{"formula": "Cs4AuCuAs2", "sg": "C2/m, no. 12", "case": "neutral Cu monovacancy, calculated in a cell of 32 atoms", "xc": "CAM-B3LYP", "remark": "doubtful", "theoretical largest eigenvalue gap in the neighborhood of the Fermi level [eV]": 3.301, "theoretical occupied-unoccupied gap [eV]": 3.301}
{"formula": "ordered Sn2CdTe2.5S0.5", "sg": "Cmmm, no. 65", "xc": "HISS", "DOS within ~0.4 eV of E_F [states/eV per atom]": 0.088}
{"formula": "ordered Mg2.5Zn0.5In", "sg": "C2/m, no. 12", "case": "neutral In monovacancy, 32-atom cell, chemical potentials of the pure elements", "xc": "SCAN+rVV10", "remark": "doubtful: it includes the strain energy of another functional's geometry", "E_form [eV]": 1.02}
{"formula": "Mg2Ir3Sb", "case": "film, in (10-10) orientation,, ca. 8 Å thick, in the ordered crystal's own setting, outermost Mg sites occupied by In", "xc": "DFT (r2SCAN)", "work function Φ [eV]": 4.52}
{"formula": "Ca4Ru4BC3", "sg": "I4mm, no. 107", "xc": "DFT (PBEsol)", "ΔH_f [eV/atom]": -0.04}
{"formula": "TaIrO4", "sg": "C2/m, no. 12", "xc": "MACE-MPA-0 (machine-learned potential)", "atomic volume [A^3/atom]": 13.6}
{"formula": "Na2PdSe2", "sg": "Cmc21, no. 36", "case": "(100) face, slab thickness = 3.7 Å", "xc": "DFT (r2SCAN)", "electron affinity χ [eV]": 2.82}
{"formula": "ordered MgS0.5Te0.5", "sg": "I-42d, no. 122", "xc": "DFT (PBEsol)", "theoretical band-gap energy [eV]": 2.39}
{"formula": "ScBiO4", "sg": "P2/c", "case": "(001) surface, 10.6 Å film", "xc": "HISS", "electron affinity χ [eV]": 5.78}
{"formula": "Pt2NiCu3", "sg": "I41/amd, no. 141", "case": "(001) face, slab thickness = 5.5 Å", "xc": "DFT (r2SCAN)", "degree of spin polarisation around E_F [%]": -53.63, "maximum atom-resolved spin moment [μB]": 0.892}
{"formula": "ZrSi2O6", "sg": "C2/c", "case": "(001) surface, 10.2 Å film", "xc": "hybrid DFT (HSE06)", "theoretical band-gap energy [eV]": 5.43}
{"formula": "NbW4CN4", "sg": "P3m1, no. 156", "xc": "DFT (PBEsol)", "DOS within ~0.4 eV of E_F [states/eV per atom]": 0.377}
{"formula": "marcasite FeS2", "sg": "Pnnm", "xc": "DFT (LDA)", "theoretical band-gap energy [eV]": 0.86}
{"formula": "PtPdIn", "sg": "C2/m, no. 12", "case": "neutral Pt monovacancy (next to 6 In, 4 Pd and 2 Pt), calculated in a cell of 36 atoms", "xc": "HSE12", "DOS within ~0.4 eV of E_F [states/eV per atom]": 0.250}
{"formula": "Mo3Ag", "sg": "Cmmm, no. 65", "case": "(010) face, slab thickness = 6.5 Å", "xc": "r2SCAN+rVV10", "DOS within ~0.2 eV of E_F [states/eV per atom]": 0.852}
{"formula": "B3P2Sb", "sg": "Imm2", "case": "Ge substituting for B (next to 3 P and 1 Sb), 1 in 27", "xc": "hybrid DFT (HSE06)", "ΔE_sub [eV]": 2.58}
{"formula": "BaYPd2Ga2", "sg": "P-3m1, no. 164", "case": "(11-20) face, slab thickness = 9.0 Å", "xc": "r2SCAN+SOC", "DOS within ~0.2 eV of E_F [states/eV per atom]": 0.742}
{"formula": "Ti5Te4", "sg": "I4/m", "case": "Mn substituting for Ti (12-fold site), 6.67% Mn", "xc": "PBEsol+DMFT", "largest screened d-shell local moment in the paramagnetic phase [μB]": 2.925, "largest equal-time local magnetic moment of any d shell [μB]": 3.212}
{"formula": "Ni7GaP2", "sg": "I4/mmm, no. 139", "xc": "DFT (r2SCAN)", "DOS within ~0.4 eV of E_F [states/eV per atom]": 0.510}
{"formula": "Ir4Ni", "sg": "R-3m", "xc": "PET-OMat-S (machine-learned potential)", "atomic volume [A^3/atom]": 13.9}
{"formula": "Rh3NiB2", "sg": "C2/m, no. 12", "case": "(100) face, slab thickness = 5.5 Å", "xc": "DFT (PBEsol)", "surface formation energy [J m-2]": 2.51}
{"formula": "TiNb5C3", "sg": "R3", "case": "neutral C vacancy, 36-atom cell", "xc": "HSE12", "DOS within ~0.4 eV of E_F [states/eV per atom]": 0.316}
{"formula": "Sn5Ge9", "sg": "Imm2", "case": "Sb substituting for Sn (site 3 of 5), 1 in 10", "xc": "r2SCAN+SOC", "DOS within ~0.4 eV of E_F [states/eV per atom]": 0.175}
{"formula": "CaLaRh4In2", "sg": "P-6m2", "case": "(11-20) surface, 4.5 Å film", "xc": "hybrid DFT (HSE06)", "work function Φ [eV]": 3.35}